Simulation summary

crystal, space group, case, functional, result
cubic In4P3N, P-43m, -, GGA-PBE, a 5.721 Å; ρ_calc 5.020 g/cm³; ⟨dNN⟩ 2.376 Å
orthorhombic Na2Mg2CTe, Pmm2, -, DFT-LDA, average volume per atom 23.1 A^3/atom
monoclinic BeCd4Zn3Te8, Pm, -1% biaxial strain parallel to (100), PBE+D3(BJ), hole effective mass (harmonic mean over directions) 0.273 m0
trigonal GaInNAs, P3m1, -, PET-MAD-S 1.6 (machine-learned potential), average volume per atom 19.0 A^3/atom